First-principles data

Au2Nb3 (No. 139)
functional: anisotropic Eliashberg theory in r2SCAN
r2SCAN superconducting critical temperature from the anisotropic Eliashberg equations: 1.3 K

rock salt ZrN (No. 225)
functional: anisotropic Eliashberg theory in r2SCAN
r2SCAN superconducting critical temperature from the anisotropic Eliashberg equations: 14.3 K
measured: superconducting temperature = 10.7 K (NaCl structure, approximate)

La4Ge2I3 (P-3m1)
functional: anisotropic Eliashberg theory in r2SCAN
r2SCAN superconducting critical temperature from the anisotropic Eliashberg equations: 0.0 K

Al5Pt3Sc2 (No. 36)
functional: anisotropic Eliashberg theory in r2SCAN
r2SCAN superconducting critical temperature from the anisotropic Eliashberg equations: 0.4 K

AlNiTh (No. 189)
functional: anisotropic Eliashberg theory in r2SCAN
r2SCAN superconducting critical temperature from the anisotropic Eliashberg equations: 0.1 K

Zn6Ru (No. 225)
functional: anisotropic Eliashberg theory in r2SCAN
r2SCAN superconducting critical temperature from the anisotropic Eliashberg equations: 1.3 K

Hf5ScN6 (No. 12)
functional: anisotropic Eliashberg theory in r2SCAN
r2SCAN superconducting critical temperature from the anisotropic Eliashberg equations: 7.6 K

Ti4AlN2 (Cmcm)
functional: anisotropic Eliashberg theory in r2SCAN
r2SCAN superconducting critical temperature from the anisotropic Eliashberg equations: 0.2 K

Hf2CS MAX phase
functional: anisotropic Eliashberg theory in r2SCAN
r2SCAN superconducting critical temperature from the anisotropic Eliashberg equations: 0.0 K

Nb2O3 (No. 15)
functional: anisotropic Eliashberg theory in r2SCAN
r2SCAN superconducting critical temperature from the anisotropic Eliashberg equations: 0.0 K

ZrRhCu (Pnma)
functional: anisotropic Eliashberg theory in r2SCAN
r2SCAN superconducting critical temperature from the anisotropic Eliashberg equations: 0.5 K

Tl4Er3 (No. 148)
functional: anisotropic Eliashberg theory in r2SCAN
r2SCAN superconducting critical temperature from the anisotropic Eliashberg equations: 3.0 K

C15 CaPt2 (Fd-3m)
functional: anisotropic Eliashberg theory in r2SCAN
r2SCAN superconducting critical temperature from the anisotropic Eliashberg equations: 0.9 K

Sc6Se2S (No. 14)
functional: anisotropic Eliashberg theory in r2SCAN
r2SCAN superconducting critical temperature from the anisotropic Eliashberg equations: 0.0 K

Sc6GeS3 (No. 12)
functional: anisotropic Eliashberg theory in r2SCAN
r2SCAN superconducting critical temperature from the anisotropic Eliashberg equations: 0.0 K

Al2CuIr (No. 67)
functional: anisotropic Eliashberg theory in r2SCAN
r2SCAN superconducting critical temperature from the anisotropic Eliashberg equations: 0.0 K

Sr2CaSn2N2 (P21/m)
functional: anisotropic Eliashberg theory in r2SCAN
r2SCAN superconducting critical temperature from the anisotropic Eliashberg equations: 0.7 K

RhY2Si (No. 38)
functional: anisotropic Eliashberg theory in r2SCAN
r2SCAN superconducting critical temperature from the anisotropic Eliashberg equations: 1.2 K

Sn3Ba (No. 194)
functional: anisotropic Eliashberg theory in r2SCAN
r2SCAN superconducting critical temperature from the anisotropic Eliashberg equations: 2.8 K

InPd2Y (No. 225)
functional: anisotropic Eliashberg theory in r2SCAN
r2SCAN superconducting critical temperature from the anisotropic Eliashberg equations: 1.4 K

Pd3LaS4 (No. 223)
functional: anisotropic Eliashberg theory in r2SCAN
r2SCAN superconducting critical temperature from the anisotropic Eliashberg equations: 0.6 K

Sn4Pd2Ni (No. 166)
functional: anisotropic Eliashberg theory in r2SCAN
r2SCAN superconducting critical temperature from the anisotropic Eliashberg equations: 0.0 K

Mo5W (No. 65)
functional: anisotropic Eliashberg theory in r2SCAN
r2SCAN superconducting critical temperature from the anisotropic Eliashberg equations: 0.5 K

OsTm3 (No. 62)
functional: anisotropic Eliashberg theory in r2SCAN
r2SCAN superconducting critical temperature from the anisotropic Eliashberg equations: 0.2 K